Computed values

| Crystal | Symmetry | Method | Lowest optical phonon at the zone centre (negative if imaginary) [cm⁻¹] |
|---|---|---|---|
| S | P3221 | PBE+D3(BJ) | 133.4 |